Computed values

We ran SevenNet-0 (machine-learned potential) on InTi3O6 (R3) and found that its ΔEf is -2.56 eV atom⁻¹.
We ran DFT (r2SCAN) on AlB2-type LuB2 and found that its ΔEf is -0.76 eV atom⁻¹.
When Ti4Hf2SiGeO16 (I222) is calculated with RPBE (remark: doubtful: it includes the strain energy of another functional's geometry), the ΔEf is -2.72 eV atom⁻¹.
When Al9Ba5 (R-3m) is calculated with LAK (remark: doubtful: it includes the strain energy of another functional's geometry), the ΔEf is -0.21 eV atom⁻¹.
When a 2D slab of Fe2PCl (P4mm) (1 monolayer) is calculated with DFT (LDA) (remark: doubtful: it includes the strain energy of another functional's geometry), the ΔEf is -0.21 eV atom⁻¹.
We ran MACE-MPA-0 (machine-learned potential) on SnHf2SiO8 (I-4m2) and found that its ΔEf is -2.91 eV atom⁻¹.
We ran DFT (PBEsol) on NbTiO4 (Cmmm) and found that its ΔEf is -2.91 eV atom⁻¹.
We ran optB88-vdW on In3YN4 (P21/m) (remark: doubtful: it includes the strain energy of another functional's geometry) and found that its ΔEf is -0.54 eV atom⁻¹.
When SnGa4Ba (P3m1) is calculated with rVV10 (remark: doubtful: it includes the strain energy of another functional's geometry), the ΔEf is -0.27 eV atom⁻¹.
When a sheet of Al5GaSe4S2 is calculated with PET-OMat-S (machine-learned potential), the ΔEf is -0.74 eV atom⁻¹.
When a 2D slab of SnVSe4 (P2/m) (1 monolayer) is calculated with SevenNet-l3i5 (machine-learned potential) (remark: doubtful: it includes the strain energy of another functional's geometry), the ΔEf is -0.45 eV atom⁻¹.
We ran PET-OMat-S+D3(BJ) (machine-learned potential) on a 2D slab of GeSSe (P3m1) (1 monolayer) and found that its ΔEf is -0.16 eV atom⁻¹.
When MnZn (Pm-3m) is calculated with DFT (PBEsol), the ΔEf is 0.10 eV atom⁻¹.
When AlIn5Ga2N6As2 (Imm2) is calculated with PET-OMat-S (machine-learned potential), the ΔEf is -0.06 eV atom⁻¹.
When IrSbTe (Pca21) is calculated with DFT (PBEsol) (remark: doubtful), the ΔEf is -0.40 eV atom⁻¹.
We ran DFT (PBEsol) on TiZrHfN3 (Imm2) and found that its ΔEf is -1.88 eV atom⁻¹.
When V2CdMnO7 (C2) is calculated with r2SCAN+rVV10, the ΔEf is -2.32 eV atom⁻¹.
When CaHfS3 (Pnma) is calculated with DFT (r2SCAN) (remark: doubtful: it includes the strain energy of another functional's geometry), the ΔEf is -2.04 eV atom⁻¹.
When GaAl3As4 (P-43m) is calculated with PBE+D3, the ΔEf is -0.45 eV atom⁻¹.
When ScYO3 (P3m1) is calculated with MACE-MPA-0 (machine-learned potential), the ΔEf is -3.59 eV atom⁻¹.
When Ti3ZrHf4S16 (P-3m1) is calculated with MACE-MPA-0+D3(BJ) (machine-learned potential), the ΔEf is -1.56 eV atom⁻¹.
When Pt2SnSe6 (P-3m1) is calculated with DFT (LDA) (remark: doubtful: it relaxed to a cell whose proportions differ from the given one's by over 8%), the ΔEf is -0.39 eV atom⁻¹.
We ran DFT (PBEsol) on Y3LiS3Se2 (P-62m) and found that its ΔEf is -1.48 eV atom⁻¹.
We ran DFT (PBE) on AgCo (R-3m) and found that its ΔEf is 0.43 eV atom⁻¹.
We ran LAK on CoPd2Ni5Si8 (Pm) (remark: doubtful: it includes the strain energy of another functional's geometry) and found that its ΔEf is -0.27 eV atom⁻¹.
We ran TPSS on HgGeNAs (P3m1) (remark: doubtful: it includes the strain energy of another functional's geometry) and found that its ΔEf is 0.45 eV atom⁻¹.
We ran PET-OMAD-S (machine-learned potential) on Al3B3N3Sb2P (P-62m) (remark: doubtful: it includes the strain energy of another functional's geometry) and found that its ΔEf is 0.02 eV atom⁻¹.
We ran DFT (r2SCAN) on NaLiCO3 (C2/m) (remark: doubtful: it includes the strain energy of another functional's geometry) and found that its ΔEf is -1.87 eV atom⁻¹.
We ran DFT (PBEsol) on TiO2 (Pnma) and found that its ΔEf is -3.10 eV atom⁻¹. In the lab, TiO2 (rutile, P42/mnm) shows a formation enthalpy of -945 kJ/mol (298 K).
When InZrC2 (P2/m) is calculated with MS2 (remark: doubtful: it includes the strain energy of another functional's geometry), the ΔEf is 0.40 eV atom⁻¹.
We ran DFT (PBEsol) on Mg3Zn4O7 (Cm) and found that its ΔEf is -2.00 eV atom⁻¹.
We ran DFT (LDA) on ZnCu2MgO4 (Pmmm) and found that its ΔEf is -1.44 eV atom⁻¹.